First-principles data

Ir3Rh5 (Pmm2) / HSE06 hybrid DFT / mean density of states in a window of roughly ±0.4 eV centred on EF: 0.860 states/eV per atom
CuGaSn2O6 (R3) / r2SCAN meta-GGA / mean density of states in a window of roughly ±0.4 eV centred on EF: 0.601 states/eV per atom
AlB2-type scandium diboride, vanadium replacing Sc, substitution level 1/8 / optB88-vdW / mean density of states in a window of roughly ±0.4 eV centred on EF: 0.267 states/eV per atom
Mg4YPt2 (P4_2/mnm), In replacing Mg, substitution level 1/32 / HISS / mean density of states in a window of roughly ±0.4 eV centred on EF: 0.399 states/eV per atom
MnFe5Co6 (Immm) / DFT (PBEsol) / mean density of states in a window of roughly ±0.4 eV centred on EF: 0.738 states/eV per atom / degree of spin polarisation around EF: -46.20 % / largest local magnetic moment (spin contribution): 2.996 μ_B
ZrNbV4 (F-43m) / r2SCAN meta-GGA / mean density of states in a window of roughly ±0.4 eV centred on EF: 1.577 states/eV per atom
Ti2NbSi2 (P4/mbm) / r2SCAN meta-GGA / mean density of states in a window of roughly ±0.4 eV centred on EF: 0.476 states/eV per atom
CaAl2Si2 (P63/mmc), neutral Ca vacancy, 30-atom cell / MS0 / mean density of states in a window of roughly ±0.4 eV centred on EF: 0.220 states/eV per atom
Ni3Al2 (Fdd2), Co replacing Ni (site 1 of 2), substitution level 1/18 / r2SCAN meta-GGA / mean density of states in a window of roughly ±0.4 eV centred on EF: 0.666 states/eV per atom
TiHf5NbC7 (Cm), neutral C vacancy defect (site 5 of 7), 42-atom supercell / r2SCAN+D3(BJ) / mean density of states in a window of roughly ±0.4 eV centred on EF: 0.197 states/eV per atom
Cd6S5Se (Pmmm), neutral Cd interstitial, 24-atom supercell / DFT (PBEsol) / mean density of states in a window of roughly ±0.4 eV centred on EF: 0.123 states/eV per atom
La2Ni4AgP3 (P-4m2) / WC / mean density of states in a window of roughly ±0.4 eV centred on EF: 0.568 states/eV per atom
HfGaS (P4/nmm) / optB88-vdW / mean density of states in a window of roughly ±0.4 eV centred on EF: 0.373 states/eV per atom
Ta10Ge7 (P-31m) / mBEEF / mean density of states in a window of roughly ±0.4 eV centred on EF: 0.457 states/eV per atom
Ir7Cu (Fm-3m), Au replacing Cu, substitution level 1/4 / r2SCAN meta-GGA / mean density of states in a window of roughly ±0.4 eV centred on EF: 1.136 states/eV per atom
AuNi5Te8 (I-4m2), Pt replacing Ni (4-fold site), substitution level 1/10 / HSE06 hybrid DFT / mean density of states in a window of roughly ±0.4 eV centred on EF: 0.441 states/eV per atom
LaRhPdGa2 (P4/nmm), neutral Rh vacancy defect, 30-atom supercell / DFT (PBEsol) / mean density of states in a window of roughly ±0.4 eV centred on EF: 0.573 states/eV per atom
Hf4Ti4C5 (R3m), Mo replacing Ti (3-fold site), 25% Mo substitution / r2SCAN+SOC / mean density of states in a window of roughly ±0.4 eV centred on EF: 0.335 states/eV per atom
ScNi4Ga (F-43m) / r2SCAN meta-GGA / mean density of states in a window of roughly ±0.4 eV centred on EF: 0.730 states/eV per atom
CaAu3Al7 (R-3c), neutral Ca vacancy defect, 44-atom supercell / r2SCAN meta-GGA / mean density of states in a window of roughly ±0.4 eV centred on EF: 0.336 states/eV per atom
Ca2AgSi3 (Fmmm), Pd replacing Ag, substitution level 1/4 / r2SCAN meta-GGA / mean density of states in a window of roughly ±0.4 eV centred on EF: 0.225 states/eV per atom
CoGa5 (I4/mcm) / DFT-LDA / mean density of states in a window of roughly ±0.4 eV centred on EF: 0.361 states/eV per atom
Pt2PdF9 (P321), neutral Pt vacancy defect, 36-atom supercell / SG4 (remark: doubtful: a missing or small moment may come from starting with too little spin, or none) / mean density of states in a window of roughly ±0.4 eV centred on EF: 0.520 states/eV per atom
SrIr6SiAs3 (P-6m2) / HSE06 hybrid DFT / mean density of states in a window of roughly ±0.4 eV centred on EF: 0.304 states/eV per atom
Nb2MoSe6 (P-1), neutral Nb interstitial, 36-atom supercell / rVV10 / mean density of states in a window of roughly ±0.4 eV centred on EF: 0.406 states/eV per atom
MnIrCoAl (F-43m), neutral Al vacancy defect, 32-atom supercell / TM / mean density of states in a window of roughly ±0.4 eV centred on EF: 0.703 states/eV per atom / degree of spin polarisation around EF: 67.25 % / total magnetic moment per cell: 29.27 μ_B / largest local magnetic moment (spin contribution): 3.011 μ_B
AuCuNi3Sn2 (P1), neutral Cu vacancy defect, 35-atom supercell / DFT (PBEsol) / mean density of states in a window of roughly ±0.4 eV centred on EF: 0.691 states/eV per atom
Ba2CuGeSi2 (Fmmm), neutral antisite Ge on the Si sublattice, 24-atom supercell / r2SCAN meta-GGA / mean density of states in a window of roughly ±0.4 eV centred on EF: 0.302 states/eV per atom
W2TiMoS8 (Pmm2) / DFT (PBEsol) / mean density of states in a window of roughly ±0.4 eV centred on EF: 0.282 states/eV per atom
Ba2YHfO6 (Fm-3m), neutral O vacancy defect, 40-atom supercell / r2SCAN+rVV10 / mean density of states in a window of roughly ±0.4 eV centred on EF: 0.609 states/eV per atom
LiYMo3O8 (P3m1), N replacing O (next to 1 Li), substitution level 1/24 / DFT (PBEsol) / mean density of states in a window of roughly ±0.4 eV centred on EF: 0.229 states/eV per atom
Sc5HfZn6 (Cmmm) / DFT (PBEsol) / mean density of states in a window of roughly ±0.4 eV centred on EF: 0.849 states/eV per atom / modulus of rigidity (Hill average): 49.14 GPa / E_VRH: 124.7 GPa / VRH Poisson's ratio: 0.269 / speed of sound (longitudinal, polycrystalline): 5.020 km s⁻¹ / polycrystalline shear wave velocity: 2.823 km s⁻¹